## Zr3NbC (C2/m), (001) surface plane
r2SCAN meta-GGA results
surface energy γ: 2.09 J/m²

## LiAlGeTe4 (I-4)
Meep, on r2SCAN with the gap of HSE06 results
extinction ratio of the wire-grid polariser at a wavelength of 193 nm: 23.1 dB
193 nm transmittance as a wire-grid polarizer: 29 %

## cubic pyrochlore scandium pyrogermanate
r2SCAN meta-GGA results
net magnetization: 0.00 μB/atom

## L12 LiAu3
the bands' velocities (r2SCAN, with PBEsol's spin-orbit correction) results
r2SCAN plasma energy including any spin-orbit correction: 5.89 eV

## ZrSi2 (Cmcm)
r2SCAN meta-GGA results
shear modulus G: 101 GPa
E-modulus: 241 GPa
experimental value: Young's modulus = 234.8 GPa (orthorhombic)

## nickel tungstate (P2/c), temperature: 300
HSE06 hybrid DFT results
remark: without scattering by spins
BTE-calculated κ_latt in the direction of easiest heat flow at 300 K (DFT-HSE06): 10.50 W m-1 K-1
Tr(κ_L)/3 of the isotope-pure crystal at 300 K from the phonon Boltzmann equation with HSE06: 7.83 W m-1 K-1
a-axis lattice thermal conductivity at 300 K (BTE, HSE06): 7.14 W m-1 K-1
HSE06 phonon thermal conductivity in the b direction at 300 K from Boltzmann transport theory: 5.68 W m-1 K-1
κ_L,c (300 K, BTE, HSE06): 10.50 W m-1 K-1

## barium tritelluride (P-42_1m)
r2SCAN meta-GGA results
effective hole mass m_h* along the direction of largest mass: 2.18 mₑ
VB1–VB2 splitting at the VBM: 0.31 eV
smallest energy separation to the next band among states near the valence band maximum: 0.00 eV
absolute VBM offset between spin channels: 0.00 eV

## Sc3AsTe3 (I4_132), temperature: 300
r2SCAN meta-GGA results
remark: without scattering by electrons
largest eigenvalue of κ_lat (r2SCAN, phonon BTE, T = 300 K): 3.74 W m-1 K-1
direction-averaged phonon thermal conductivity of the isotopically pure crystal at 300 K from the Boltzmann transport equation with r2SCAN: 3.78 W m-1 K-1
lattice thermal conductivity along the a axis at 300 K from the Boltzmann transport equation with r2SCAN: 3.74 W m-1 K-1
phonon thermal conductivity along b at 300 K from r²SCAN Boltzmann transport calculations: 3.74 W m-1 K-1
c-axis phonon thermal conductivity κ_ph at T = 300 K (Boltzmann transport equation, r²SCAN meta-GGA): 3.74 W m-1 K-1

## SrY2O4 (Pnma), temperature: 300
DFT (PBEsol) results
PBEsol phonon thermal conductivity in the c direction at 300 K from the Boltzmann transport equation: 2.62 W m-1 K-1
experimental value: thermal conductivity = 7.6 W/(m K) (polycrystal, 300 K, 98.8% dense, laser flash)

## Ru3Al2Si (Immm)
r2SCAN meta-GGA results
enthalpy of formation: -0.76 eV/atom

## Ti3Ta2C4 (P-3m1), (01-12) surface plane
r2SCAN meta-GGA results
workfunction: 3.92 eV

## Mg2Co3O8 (C2/m)
r2SCAN meta-GGA results
enthalpy of formation: -1.69 eV/atom

## LaNi2Si2 (P4/nmm), spin-orbit: if heavy
r2SCAN with the coupling to phonons results
Sommerfeld constant from r2SCAN with any spin-orbit coupling correction included: 11.53 mJ/(mol K²)

## Sr3MgGeN4 (Pnna)
HSE06 hybrid DFT results
calculated bandgap energy: 2.58 eV

## LaIn3S6 (P2_1/m)
derived from AMSET without the carriers' screening of phonons (r2SCAN's bands fitted to HSE06's, with spin-orbit coupling), and from the phonons' Boltzmann equation (r2SCAN+rVV10) results
dimensionless figure of merit at 900 K, optimised over electron concentration, with the phonon thermal conductivity scaled from 300 K: 0.392

## Nb2S (P4/nmm)
linear response in r2SCAN results
electron-phonon coupling parameter λ_el-ph: 0.91

## SrPtIn4 (Cmcm), (010) surface plane
r2SCAN meta-GGA results
surface energy γ: 0.79 J/m²

## InAl2As3 (Cc)
r2SCANh results
net magnetization: 0.00 μB/atom

## Sr2CuCoN2 (Pmmm)
r2SCAN meta-GGA results
maximum on-site magnetic moment: 1.41 Bohr magnetons
magnetization: 0.00 T
magnetic energy difference ΔE = E_other − E_FM (lowest-energy other order): -353 meV per magnetic atom

## In4As3Te (I-42m)
r2SCAN, with independent particles results
thin-film extinction coefficient (k) at λ = 193 nm: 2.23
real part of the film's complex refractive index at 193 nm: 1.16

## Hf6PtC4 (C2/m)
HSE06 hybrid DFT results
calculated bandgap energy: 0.00 eV

## CuCd2GaS4 (Cm), (001) surface
r2SCAN meta-GGA results
surface energy γ: 0.39 J/m²

## Mn2B3 (Cmcm)
r2SCAN meta-GGA results
remark: the magnetic order is undecided
maximum on-site magnetic moment: 2.81 Bohr magnetons
magnetization: 0.00 T
absolute DOS spin polarization at E_F: 0.00 %
magnetic energy difference ΔE = E_other − E_FM (lowest-energy other order): -5 meV per magnetic atom

## Sc5MgIn2 (Amm2), (001) surface
r2SCAN meta-GGA results
surface energy γ: 1.14 J/m²